First-principles data

H-terminated Si(110) (one H per top-layer Si atom), O atom (in Cl2HMoO2; bonded to Mo) of reacted MoO2Cl2 (turned into Cl2HMoO2 (with H from the slab, on Si)), coverage 0.80 per nm² by r2SCAN+rVV10 (remark: other products may be lower) -> d_O-Mo 1.66 angstrom, height along the surface normal, measured from the adsorbate-free slab's topmost heavy atom 3.3 angstrom
bare TiO2 anatase (101) surface, O atom (in MoO2; bonded to Mo, and to Ti of the surface) of the adsorbed product of the step MoO2Cl* → MoO2* + Cl* (earlier: MoO2Cl2 dissociates at its bond to Cl), coverage 0.86 per nm² by r2SCAN+rVV10 (remark: the product may have lower forms) -> d_O-Mo 1.80 angstrom, O–Ti(surf) bond length 1.99 angstrom, height along the surface normal, measured from the adsorbate-free slab's topmost heavy atom 1.2 angstrom
clean GaAs(110), O atom (in ClMoO2; bonded to Mo, and to Ga of the surface; one of 2 alike) of the adsorbed product of the step MoO2Cl2 → MoO2Cl* + Cl*, coverage 0.74 per nm² by r2SCAN+rVV10 (remark: the product may have lower forms) -> d_O-Mo 1.73 angstrom, O–Ga(surf) bond length 2.15 angstrom, height along the surface normal, measured from the adsorbate-free slab's topmost heavy atom 0.9 angstrom